{"compound": "AgPd14Hf", "space_group": "P4/mmm, tetragonal", "system": "neutral Pd-site vacancy (V_Pd) (site 1 of 5), 32-atom supercell, referenced to the pure elements", "method": "hybrid DFT (HSE06)", "remark": "doubtful: it includes the strain energy of another functional's geometry", "ΔEf [eV]": 1.65}
{"compound": "W3Mo2Ni", "space_group": "Amm2", "method": "DFT (LDA)", "density of electronic states g(E) within roughly 0.2 eV on either side of the Fermi level [states/eV per atom]": 0.858}
{"compound": "AlHf3P", "space_group": "Cmcm, orthorhombic", "method": "hybrid DFT (HSE06)", "density of electronic states g(E) within roughly 0.4 eV on either side of the Fermi level [states/eV per atom]": 0.488}
{"compound": "Pb8AgCuAu2Ni4", "space_group": "C2/m, monoclinic", "method": "hybrid DFT (HSE06)", "remark": "doubtful: it includes the strain energy of another functional's geometry", "formation energy per atom [eV per atom]": 0.05}